Simulation summary

According to r²SCAN+rVV10, polar orthorhombic (Pca21) HfO2 with La on 12.5% of the cation sites and compensating vacancies on 3.12% of the O sites (clamped to the polar phase's (001) plane at 0% biaxial strain, in its own lowest orientation, one quasi-random Hf28La4O62 cell) has an effective CN of La of 7.1, a mean La bond length of 2.423 Å, an effective CN of Hf of 6.4, a mean Hf bond length of 2.124 Å, an effective CN of O of 3.2 and a mean O bond length of 2.137 Å.

At the r²SCAN+rVV10 level, Mg/La co-doped SrZrO<sub>3</sub> perovskite (1 Mg replacing Zr and 2 La replacing Sr per 8 f.u.) (most stable arrangement identified, P1 cell fully relaxed at 0 GPa) (remark: not checked against measurements) shows an effective coordination number (ECN) of lanthanum of 7.3, a maximum deviation of lanthanum from its ideal crystallographic position of 0.35 Å, a mean zirconium–ligand distance of 2.095 Å, a shortest Zr bond length of 2.027 Å, an effective coordination number (ECN) of zirconium of 6 and a maximum deviation of zirconium from its ideal crystallographic position of 0.04 Å.

According to r²SCAN+rVV10, La/Li-substituted SrHfO<sub>3</sub> in the perovskite structure (1 Sr-site La and 1 Sr-site Li per 8 f.u.) (lowest-energy ordering sampled, stress-free Pm structure) (remark: not checked against measurements) has an effective coordination number (ECN) of lanthanum of 7.5, a maximum deviation of lanthanum from its ideal crystallographic position of 0.24 Å, a mean lithium–ligand distance of 2.142 Å, a shortest Li bond length of 2.074 Å, an effective coordination number (ECN) of lithium of 3.4 and a maximum deviation of lithium from its ideal crystallographic position of 0.80 Å.